Calculations on a defect pair of a manganese substitutional on gallium and a nitrogen interstitial in wurtzite GaN (space group P63mc) (charge -1, Cs symmetry, local vibrational mode: the 2nd highest of 3) with r²SCAN (remark: may lie within the host's longitudinal optical band) yield a share of the mode's kinetic energy (on an N 1.43 Å from the defect's N) of 0.37, a share of the mode's kinetic energy (on the defect's N) of 0.36, a share of the mode's kinetic energy (on a nearby N) of 0.07 and an angle of the motion from the c axis (for the defect's N) of 72 degrees.